Task: estimate the rev-vdW-DF2 result for the transfer of one oxygen atom from HCOOH* to the surface, leaving CHOH*, on Rh(211) initially covered with 1.7 Cp rings/nm² (lateral cell area: 1.78 nm²) (remark: the barrier may be too high, as the path starts above the reactants' lowest state; the search may have missed a lower arrangement of the layer).
Answer: oxygen-carbon distance in the activated complex (bond being broken) 1.99 angstrom, modulus of the imaginary harmonic frequency of the transition structure on a rigid slab 358 cm^-1, transition-state net Bader charge of the adsorbate -0.66 e and ZPE correction to Ea,fwd -0.05 eV